First-principles data

Ba3Sr3Zn2CdGa3 [Imm2] by PBEsol → near-Fermi-level density of states (DOS, window half-width ≈ 0.4 eV) 0.704 states/eV per atom